DFT results

| Formula | Symmetry | Method | Result |
|---|---|---|---|
| ZrPd3Al2 | P4/mmm, #123 | r²SCAN | ⟨q_Bader⟩(Zr) 1.28 e; ⟨q_Bader⟩(Pd) -1.66 e; ⟨q_Bader⟩(Al) 1.85 e |
| Rb3PaS8 | I-42m, #121 | r²SCAN+rVV10 | ⟨q_Bader⟩(Rb) 0.84 e; ⟨q_Bader⟩(Pa) 2.29 e; ⟨q_Bader⟩(S) -0.60 e |
| TbAl2Ge2 | P-3m1, #164 | r²SCAN | ⟨q_Bader⟩(Tb) 1.53 e; ⟨q_Bader⟩(Al) 1.72 e; ⟨q_Bader⟩(Ge) -2.49 e |
| Ca2Pd8As | Amm2 | r²SCAN | ⟨q_Bader⟩(Ca) 1.47 e; ⟨q_Bader⟩(Pd) -0.36 e; ⟨q_Bader⟩(As) -0.03 e |
| Ca2Pt3AuSi4 | P-4m2, #115 | r²SCAN | ⟨q_Bader⟩(Ca) 1.43 e; ⟨q_Bader⟩(Pt) -1.77 e; ⟨q_Bader⟩(Au) -0.94 e; ⟨q_Bader⟩(Si) 0.85 e |
| Na2MoO3(SeO3) | P213, #198 | r²SCAN | ⟨q_Bader⟩(Na) 0.90 e; ⟨q_Bader⟩(Mo) 2.78 e; ⟨q_Bader⟩(Se) 2.07 e; ⟨q_Bader⟩(O) -1.11 e |
| Co3Ni2 | P4/mmm, #123 | r²SCAN | ⟨q_Bader⟩(Co) 0.10 e; ⟨q_Bader⟩(Ni) -0.15 e |
| CaCu2SiS4 | I-42m, #121 | r²SCAN | ⟨q_Bader⟩(Ca) 1.55 e; ⟨q_Bader⟩(Cu) 0.51 e; ⟨q_Bader⟩(Si) 2.69 e; ⟨q_Bader⟩(S) -1.31 e |
| Hf4CN | Imma | r²SCAN | ⟨q_Bader⟩(Hf) 1.10 e; ⟨q_Bader⟩(C) -2.37 e; ⟨q_Bader⟩(N) -2.03 e |
| C5H5ClCuN3O2 | P21/c, #14 | r²SCAN+rVV10 | ⟨q_Bader⟩(Cu) 0.64 e; ⟨q_Bader⟩(C) 0.40 e; ⟨q_Bader⟩(O) -0.52 e; ⟨q_Bader⟩(N) -0.77 e; ⟨q_Bader⟩(H) 0.27 e; ⟨q_Bader⟩(Cl) -0.66 e |
| MgIn3Ga3 | R-3, #148 | r²SCAN | ⟨q_Bader⟩(Mg) 1.48 e; ⟨q_Bader⟩(In) -0.18 e; ⟨q_Bader⟩(Ga) -0.32 e |
| Bi2Cu2ZrO4S2 | I4/mmm, #139 | r²SCAN | ⟨q_Bader⟩(Bi) 1.83 e; ⟨q_Bader⟩(Cu) 0.46 e; ⟨q_Bader⟩(Zr) 2.72 e; ⟨q_Bader⟩(O) -1.30 e; ⟨q_Bader⟩(S) -1.04 e |